First-principles data

r²SCAN molecular dynamics gives the recoil ejection of F from the surface of fluorinated monoclinic HfO2(-111), with 18.3 F per nm² (kick along the outward normal to the F atom, which has 1 F-Hf bond to the surface and is outermost, 1.31 nm² cell at 0 K, one trajectory after a recoil of 7.656 eV) a kinetic energy of the F along the normal (at 6.35 fs) of 6.05 eV, a kinetic energy of the F along the normal (at 13.81 fs) of 4.10 eV, a kinetic energy of the F along the normal (at 21.24 fs) of 2.92 eV, a kinetic energy of the F along the normal (at 31.92 fs) of 1.98 eV, a kinetic energy of the F along the normal (at 44.6 fs) of 1.46 eV and a kinetic energy of the F along the normal (at 58.98 fs) of 1.18 eV. r²SCAN molecular dynamics predicts that the recoil ejection of F from the surface of 2D MoS₂ (one layer) with added F at 2.9 nm⁻² (kick along the outward normal to the F atom, which has 1 F-Mo bond to the surface and is outermost, 1.40 nm² cell at 0 K, one trajectory after a recoil of 5.591 eV) has a kinetic energy of the F along the normal (at 7.44 fs) of 4.32 eV, a kinetic energy of the F along the normal (at 16.35 fs) of 2.69 eV, a kinetic energy of the F along the normal (at 27.52 fs) of 1.64 eV, a kinetic energy of the F along the normal (at 41.04 fs) of 1.12 eV and a kinetic energy of the F along the normal (at 56.3 fs) of 0.90 eV.